{"compound": "gas-phase dissociation P(OMe) → P + OCH3", "method": "PBE0-D3(BJ)//ωB97X-D3(BJ)", "remark": "not checked against measurements", "bond dissociation energy at 0 K [eV]": 3.22}
{"compound": "a-InGaZnO4 obtained at a quenching rate of 270 K ps⁻¹", "system": "Ga atom (bonded to 5 O; 3.48 Å from the defect) at interstitial H (charge -1; as a hydroxyl; nearest metals Ga at 2.5 Å, Zn at 2.6 Å, Zn at 2.7 Å, In at 2.7 Å and Zn at 2.8 Å)", "method": "r²SCAN", "remark": "not checked against measurements; a learned potential made the glass; it may ionize in a larger cell; metals trap two of the electrons, and in HSE06 such forms are almost never as stable as charge +1; includes a lasting rearrangement of the glass; without the cell's charged background, about 0.2 eV higher per unit of positive charge; with the core hole its sign may differ", "initial-state Ga 1s binding-energy shift (relative to its element's mean in the defect-free film) [eV]": -0.01, "initial-state Ga 1s binding-energy shift (relative to the same atom without the defect) [eV]": 0.10}
{"compound": "H + Ne system (two neutral atoms in free space)", "system": "most stable electronic state found, E = 0 for the dissociated atoms", "method": "scalar-relativistic ωB97M-V", "remark": "not checked against measurements", "interaction energy (0.25 Å apart) [eV]": 168.4, "interaction energy (0.3 Å apart) [eV]": 109.6, "interaction energy (0.35 Å apart) [eV]": 73.25, "interaction energy (0.4 Å apart) [eV]": 50.13, "interaction energy (0.45 Å apart) [eV]": 35.08, "interaction energy (0.5 Å apart) [eV]": 25.14}
{"compound": "vapor-phase conversion of Pt(CH3)2 into PtH(CH3O)(CH3)2 via CH3OH oxidative addition", "method": "PBE0-D3(BJ)//ωB97X-D3(BJ)", "remark": "the same calculation in ωB97M-V missed its lab check on activation energies", "activation enthalpy at 298 K (from separated reactants, singlet path) [kJ/mol]": 64.0}